Simulation summary

CdFeI4 [I-4] was studied in r2SCAN+U+rVV10 shifted to the HSE06 gap, where its real part of the refractive index at 589 nm with the electric field perpendicular to c equals 2.15 and its refractive index n_c at 589 nm equals 2.13.

Within r2SCAN shifted to the HSE06 gap+SOC, triclinic AuAsAt [P-1] is found to have a n(589 nm) at 29° from the b axis of 2.95, a principal index of refraction at λ = 589 nm with vibration direction 46° from c of 3.23 and a n (λ = 589 nm, E at 29° to a) of 3.99.

Within r2SCAN shifted to the HSE06 gap, triclinic Ag2PbCuF8 [P-1] is found to have a principal index of refraction at λ = 589 nm with vibration direction 38° from c of 2.14, a n (λ = 589 nm, E at 35° to a) of 1.98 and a n(589 nm) at 31° from the b axis of 6.81.

orthorhombic Y3InS6 [Cmc2_1] was studied in r2SCAN shifted to the HSE06 gap, where its refractive index along the a axis at 589 nm equals 2.56, its n (E ∥ b, λ = 589 nm) equals 2.52 and its refractive index n_c at 589 nm equals 2.61.

Within r2SCAN shifted to the HSE06 gap, monoclinic Ca2ScNbO6 [C2/m] is found to have a n (E ∥ b, λ = 589 nm) of 2.10, a principal index of refraction at λ = 589 nm with vibration direction 22° from c of 2.11 and a n (λ = 589 nm, E at 58° to a) of 2.12.

Within r2SCAN+rVV10 shifted to the HSE06 gap, orthorhombic CsKS3 [Cmc2_1] is found to have a refractive index along the a axis at 589 nm of 2.27, a n (E ∥ b, λ = 589 nm) of 1.90 and a refractive index n_c at 589 nm of 2.03.

Within r2SCAN+rVV10 shifted to the HSE06 gap, monoclinic C8H8CdN4S2 [C2/c] is found to have a n (λ = 589 nm, E at 28° to a) of 1.65, a n (E ∥ b, λ = 589 nm) of 1.93 and a principal index of refraction at λ = 589 nm with vibration direction 43° from c of 2.15.

orthorhombic SrMg2TcN4 [Pmn2_1] was studied in r2SCAN shifted to the HSE06 gap, where its refractive index along the a axis at 589 nm equals 1.98, its n (E ∥ b, λ = 589 nm) equals 2.27 and its refractive index n_c at 589 nm equals 2.00.

Within r2SCAN shifted to the HSE06 gap+SOC, orthorhombic PbCuScSe3 [Cmcm] is found to have a refractive index along the a axis at 589 nm of 4.49, a n (E ∥ b, λ = 589 nm) of 4.46 and a refractive index n_c at 589 nm of 4.63.

monoclinic PbCe2Br8 [C2/m] was studied in r2SCAN+rVV10 shifted to the HSE06 gap, where its principal index of refraction at λ = 589 nm with vibration direction 41° from c equals 1.88, its n(589 nm) at 4° from the b axis equals 1.99 and its n (λ = 589 nm, E at 41° to a) equals 2.00.

orthorhombic Na2BiAcF8 [Pmmm] was studied in r2SCAN shifted to the HSE06 gap, where its refractive index along the a axis at 589 nm equals 1.59, its n (E ∥ b, λ = 589 nm) equals 1.57 and its refractive index n_c at 589 nm equals 1.59.

Sr3CoTa2O9 [P-3m1] was studied in r2SCAN+U shifted to the HSE06 gap, where its real part of the refractive index at 589 nm with the electric field perpendicular to c equals 2.10 and its refractive index n_c at 589 nm equals 2.08.

monoclinic Na2SrI2Br2 [C2/m] was studied in r2SCAN+rVV10 shifted to the HSE06 gap, where its n (E ∥ b, λ = 589 nm) equals 1.82, its n (λ = 589 nm, E at 21° to a) equals 1.82 and its principal index of refraction at λ = 589 nm with vibration direction 43° from c equals 1.87.

CsHgIBr2 [P21/m] was studied in r2SCAN+rVV10 shifted to the HSE06 gap, where its n (E ∥ b, λ = 589 nm) equals 1.88, its principal index of refraction at λ = 589 nm with vibration direction 5° from c equals 2.10 and its index of refraction at 589 nm approximately perpendicular to the bc-plane equals 2.29.

Within r2SCAN shifted to the HSE06 gap, monoclinic Ba2AgWO6 [C2/m] is found to have a n (E ∥ b, λ = 589 nm) of 3.95, a refractive index n_c at 589 nm of 4.04 and a refractive index along a* (λ = 589 nm) of 2.06.

Within r2SCAN+U shifted to the HSE06 gap, orthorhombic Zn2VO4 [Imma] is found to have a refractive index along the a axis at 589 nm of 2.23, a n (E ∥ b, λ = 589 nm) of 2.13 and a refractive index n_c at 589 nm of 2.43.